Simulation summary

formula & case & functional & remark & Arrhenius activation energy of the surface reaction starting from the adsorbed state at 250 °C [eV] & log10(k/s⁻¹) from the adsorbed state at 250 °C & log10 of the reverse rate constant in s⁻¹ at 250 °C & log10 of the gross forward rate per site in s⁻¹ at 250 °C, not corrected for the reverse reaction \\
\hline
amorphous SiO2 with 4.1 OH per nm² & reaction O-H* + Mo(cht)(CO)3 → O-Mo(CO)3(cht·H)* (Mo(cht)(CO)3 = tricarbonyl(cycloheptatriene)molybdenum) at a full inhibitor layer of (dimethylamino)trimethylsilane (bound by SiMe3(NMe2) + H* → SiC3H9* + C2H7N; 2.8 per nm²), less one molecule per cell,, 1.45 nm² cell, gas at 10 Pa & transition-state theory on HSE06-D3(BJ)//r2SCAN+rVV10 & not checked against measurements; from a constrained structure, not a true saddle; one patch of a glass that a learned potential made; the slab has a lower form; with estimated vibrations & 1.50 & -1.9 & 5.5 & -8.7 \\